gaseous Ir(hfac)(cod), name: (1,5-cyclooctadiene)(hexafluoroacetylacetonato)iridium / binary-encounter-Bethe (BEB) theory on Hartree-Fock orbitals with an ωB97M-V threshold (remark: not checked against measurements; Hartree-Fock's electronic state may differ from DFT's) / total electron-impact ionization cross section at 8 eV 0.0760 Å² / total electron-impact ionization cross section at 10 eV 0.464 Å² / total electron-impact ionization cross section at 12 eV 1.66 Å² / total electron-impact ionization cross section at 15 eV 4.44 Å² / total electron-impact ionization cross section at 20 eV 10.6 Å² / total electron-impact ionization cross section at 30 eV 22.5 Å²